Crystal  Symmetry  Case  Method  Remark  Theoretical electronic band gap [eV]  experimental value
NaAlSiSe4  I-4  -  HSE06  -  3.8  -
α-V2O5  -  +1.5% shear strain between [010] and [001]  HSE06  doubtful: it relaxed to a cell whose proportions differ from the given one's by over 8%  3.7  unstrained V2O5 (Pmmn): band gap 2.3 eV